Calculated properties

HSE06-D3(BJ)//r2SCAN+rVV10 with a ωB97M-V cluster correction predicts that the reaction I* + H* → HI(g) (recombinative desorption) at two bonded surface atoms (Ge-I and Ge-H) on otherwise H-passivated Ge(110) surface (1.36 nm² slab cell) (remark: r2SCAN+rVV10 missed its lab check on barriers) has an Ea of 2.12 eV, an Eb,rev referenced to the adsorbed products of 0.09 eV and an effective energy barrier including the desorption step (largest climb from any state to any later state) of 2.52 eV.
HSE06 hybrid DFT gives Ag on Mg's site in MgZn7Se8 [F-43m] (an ordered alloy) a d_min(Ag–Se), q = +1 of 2.52 Å, an off-center displacement of Ag (charge state +1) of 0.03 Å, a d_min(Ag–Se), q = 0 of 2.55 Å, an off-center displacement of Ag (charge state 0) of 0.02 Å, a d_min(Ag–Se), q = -1 of 2.56 Å and an off-center displacement of Ag (charge state -1) of 0.02 Å.
ωB97X-D3(BJ) gives the product complex of the gas-phase ligand exchange Ru(Me-amd)2(CO)2 + SiH(CH3)3 → RuH(Me-amd)(CO)2 + Si(CH3)3(N(C(CH3)(NCH3))(CH3)) (singlet; Me-amd: N,N'-dimethylacetamidinate) a separation of the silicon and nitrogen atoms between which the reaction forms a bond of 1.77 Å and a Mayer bond order (MBO) of the Si–N bond created during the reaction of 0.92.
PBEsol ΔSCF on r2SCAN+rVV10 geometries gives a C atom (bonded to 3 H and N) of intact adsorbed HNEtMe on uncovered (110) face of molybdenum (adsorbed at a surface density of 0.89 × 10¹⁴ per cm²) (remark: not checked against measurements) a core-level C 1s binding-energy shift (relative to C bonded to 3 H and N in gaseous HNEtMe, after adding the adsorbate-free surface's work function) of -0.85 eV.